DFT results

When Ca3Pt2Sn3 (P-62m) is calculated with DFT-r2SCAN, the density is 7.36 g/cc, the cohesive energy (E_coh) is 4.22 eV atom⁻¹ and the N(EF) is 0.429 per eV per atom.
We ran DFT-r2SCAN on cubic K2CuFeF6 (Fm-3m) and found that its density is 3.77 g/cc, its energy above the lowest-energy combination of other phases is 53 meV atom⁻¹ and its N(EF) is 0.61 per eV per atom.
When rhombohedral MnFe2TiO6 (R3) is calculated with r2SCAN+U, the density is 4.91 g/cc.
We ran DFT-r2SCAN on monoclinic Li5Ni2NbO8 (P2) and found that its density is 4.40 g/cc, its energy above the lowest-energy combination of other phases is 43 meV atom⁻¹ and its cohesive energy (E_coh) is 4.95 eV atom⁻¹.
When orthorhombic K2Cd3As4 (Ibam) is calculated with r2SCAN+rVV10, the density is 4.94 g/cc, the energy above the lowest-energy combination of other phases is 52 meV atom⁻¹, the cohesive energy (E_coh) is 2.37 eV atom⁻¹ and the N(EF) is 0.04 per eV per atom.
When SrMg2N2 (P-3m1) is calculated with DFT-r2SCAN, the density is 3.80 g/cc, the energy above the lowest-energy combination of other phases is -30 meV atom⁻¹ and the cohesive energy (E_coh) is 3.83 eV atom⁻¹.
Experimentally, Ge3N4 (rhombohedral, R-3) has a density of 5.25 g/cm³ (pycnometry). When trigonal Ge3N4 (P-3m1) is calculated with DFT-r2SCAN, the density is 5.79 g/cc, the energy above the lowest-energy combination of other phases is 84 meV atom⁻¹ and the cohesive energy (E_coh) is 4.48 eV atom⁻¹.
When cubic AcCoO3 (Pm-3m) is calculated with r2SCAN+U, the density is 9.18 g/cc and the N(EF) is 0.105 per eV per atom.
We ran DFT-r2SCAN on orthorhombic Sr2AuN (Cmcm) and found that its density is 6.83 g/cc, its energy above the lowest-energy combination of other phases is 3 meV atom⁻¹, its cohesive energy (E_coh) is 3.70 eV atom⁻¹ and its N(EF) is 0.08 per eV per atom.
We ran DFT-r2SCAN on monoclinic Na2Ni2O4I (P2/m) and found that its density is 4.45 g/cc, its energy above the lowest-energy combination of other phases is 35 meV atom⁻¹ and its cohesive energy (E_coh) is 3.95 eV atom⁻¹.
We ran DFT-r2SCAN on tetragonal perovskite BiCoO3 and found that its density is 8.00 g/cc, its energy above the lowest-energy combination of other phases is 45 meV atom⁻¹ and its cohesive energy (E_coh) is 4.37 eV atom⁻¹.
We ran r2SCAN+D4 on orthorhombic AlOBr (Pca2_1) and found that its density is 3.38 g/cc and its energy above the lowest-energy combination of other phases is 24 meV atom⁻¹.
When CsPb2FeO6 (C2/m) is calculated with r2SCAN+rVV10, the density is 5.99 g/cc, the energy above the lowest-energy combination of other phases is 101 meV atom⁻¹ and the cohesive energy (E_coh) is 4.16 eV atom⁻¹.
When orthorhombic Bi2SiO5 (Cmc2_1) is calculated with r2SCAN+rVV10, the density is 7.97 g/cc, the energy above the lowest-energy combination of other phases is 2 meV atom⁻¹ and the cohesive energy (E_coh) is 5.07 eV atom⁻¹.
We ran DFT-PBE on C1b MnRhSb and found that its density is 8.18 g/cc, its energy above the lowest-energy combination of other phases is 85 meV atom⁻¹, its cohesive energy (E_coh) is 4.34 eV atom⁻¹ and its N(EF) is 0.65 per eV per atom.
When orthorhombic KBi2CuS4 (Cmcm) is calculated with r2SCAN+rVV10, the density is 5.60 g/cc, the energy above the lowest-energy combination of other phases is 3 meV atom⁻¹ and the cohesive energy (E_coh) is 3.47 eV atom⁻¹.